First-principles data

[LC-ωPBE-D3(BJ)/SMD//B3LYP-D4] the aqueous oxidation of the Si-H bond of SiF3-H by H2SO5, 3 further explicit waters, etchant at 1 mol/L, its parts already together, multistep oxidation (remark: this method missed its lab check): G_rel of the reactant complex (RC) at 25 °C, with the infinitely separated reactants set to zero = 30.2 kJ mol⁻¹, relative Gibbs energy of TS1 (Si-O bond forming and H transfer, 25 °C, separated reactants taken as zero) = 51.3 kJ mol⁻¹, Gibbs energy of the addition intermediate at 25 °C measured from the isolated reactants = 42.6 kJ mol⁻¹, relative Gibbs energy of TS2 at 25 °C (forming H-O, breaking Si-H and O-O, transferring H, separated reactants = 0) = 117.3 kJ mol⁻¹, relative Gibbs energy of the post-reaction complex (25 °C, separated reactants as zero) = -437.2 kJ mol⁻¹
[r²SCAN] Al diffusion along the (10-12)[1-210] symmetric tilt grain boundary in hcp Ru (remark: this method missed its lab check): E(substitutional Al) − E(most stable Al state there) = 0.00 eV, energy of the Al_Ru–V_Ru pair relative to the most stable Al state there = 1.38 eV, ΔE of the Al interstitial or interstitialcy vs. the most stable Al configuration there = 3.83 eV
[optB86b-vdW on r2SCAN geometries] tantalum(III) nitride (TaN) (P-6m2), diffusion of interstitial Mn (remark: not checked against measurements): migration barrier within the (001) plane = 3.56 eV, Em (3D), upper bound = 3.62 eV, formation energy of the highest transition state for Mn migration, referenced to bulk Mn = 11.04 eV
[HSE06 ΔSCF on r2SCAN+rVV10 geometries] clean β-Si3N4(0001) surface, F atom (in F4Mo; bonded to Mo; F-Mo 1.82 Å) of reacted MoF6 (split into F3Mo (on N) and 3 × F (on Si)), coverage = 0.67/nm2 (remark: not checked against measurements; the surface is metastable, as it has a lower form; other products may be lower; less sure, as electrons probably drifted into a level that the hole pulls down): F 1s core-electron binding energy shift (ΔCEBE) relative to F bound to Mo in an isolated MoF6 molecule = -1.34 eV
[r2SCAN+rVV10] lone zirconium atom on a free-standing one-layer 1H-WS2 membrane with a top-side S vacancy dimer (remark: not checked against measurements; from below, a trap on the path costs more to leave): permeation barrier through the sheet from the upper side, relative to the adsorption site where the atom lands = 4.92 eV, permeation barrier through the sheet from the lower side, relative to the adsorption site where the atom lands = 1.68 eV
[r²SCAN] a-In–Ga–Zn–O with cation ratio In:Ga:Zn = 2:1:2, In atom (bonded to 4 O; 3.92 Å from the defect) at interstitial H (charge -1; as H on metal; nearest metals Zn at 1.7 Å, Ga at 2.0 Å, Zn at 2.0 Å, Ga at 3.1 Å and Zn at 3.2 Å) (remark: such values missed their lab check, which had only other elements; a learned potential made the glass; usually not the lowest form at this charge): C_Q(¹¹⁵In) = 278 MHz, asymmetry parameter η of the electric field gradient tensor = 0.34
[PW6B95-D3(BJ)//ωB97X-D3(BJ)] product adduct in the gas-phase ligand-exchange reaction of Ru(CH3)2Cl2 with Al(CH3)3 to give Ru(CH3)3Cl and Al(CH3)2Cl, triplet spin state (remark: not checked against measurements): enthalpy relative to the separated reactants at 298 K = -154.5 kJ mol⁻¹
[TASK] interstitial O near the interface of SiO2 on the polar faces of GaN, 0.8 Å into the amorphous SiO2 from interface 1, the Ga face, (0001), of GaN against SiO2, bonded to 2 Ga + 1 Si at charge +1, bonded to 1 Ga + 1 Si at charge -2 (remark: one site in one model; a metastable level in HSE06; the defect moves or rebonds away from this site; the same calculation in HSE06 missed its lab check): (0/-1) charge transition level above the VBM of GaN = 1.13 eV, (-1/-2) charge transition level above the VBM of GaN = 1.42 eV